{"compound": "wurtzite gallium mononitride", "system": "V_Ga–Sn_Ga complex, charge -1, spin 1/2, about C1 symmetry, nucleus: Ga with 4 N at 1.92 to 1.96 Å, 1.92 Å from the atom with the most spin, the lower in isotropic coupling's size of 2 such", "method": "DD-PBE0 on HSE06 geometries", "remark": "the isotropic part lacks core polarization", "Fermi contact term for ⁶⁹Ga [MHz]": -98.3, "axial hyperfine coupling constant b of ⁶⁹Ga (with A∥ = a + 2b) [MHz]": 1.02}